DFT results

Formula & Symmetry & Case & Theory & Remark & Result \\
\hline
HfO2 & Pca21 & Ta on Hf's site next to Zr on Hf's site, charge 0, spin 1/2, about C1 symmetry, nucleus: O with 1 Ta at 2.02 Å, 1 Zr at 2.14 Å and 1 Hf at 2.15 Å, 2.02 Å from the atom with the most spin & r2SCAN on HSE06 geometries & the electron may be partly the host's own; in a test radical the isotropic part was over 25% off the all-electron value & isotropic ¹⁷O hyperfine constant A$_{iso}$ 1.22 MHz; electron–nuclear dipolar coupling constant T for ¹⁷O (A∥ = A$_{iso}$ + 2T) -2.07 MHz \\
α-Al2O3 & R-3c & C on O's site next to Ge on Al's site, charge +1, spin 1, about C1 symmetry, nucleus: O with 4 Al at 1.86 to 2.00 Å, 2.68 Å from the atom with the most spin & DD-PBE0 on HSE06 geometries & - & isotropic ¹⁷O hyperfine constant A$_{iso}$ -12.4 MHz; electron–nuclear dipolar coupling constant T for ¹⁷O (A∥ = A$_{iso}$ + 2T) -3.69 MHz; ¹⁷O C$_{Q}$ 2.20 MHz; atomic spin population (Voronoi partitioning) 0.043 electrons \\
monoclinic zirconia & P2$_{1}$/c & Nb$_{\mathrm{Zr}}$–Ga$_{\mathrm{Zr}}$ center, charge -1, spin 1/2, about C1 symmetry, nucleus: O with 1 Nb at 2.13 Å and 3 Zr at 2.16 to 2.28 Å, 2.13 Å from the atom with the most spin & PBEsol on HSE06 geometries & - & isotropic ¹⁷O hyperfine constant A$_{iso}$ 1.22 MHz; electron–nuclear dipolar coupling constant T for ¹⁷O (A∥ = A$_{iso}$ + 2T) -2.42 MHz; ¹⁷O C$_{Q}$ 1.08 MHz; atomic spin population (Voronoi partitioning) 0.025 electrons \\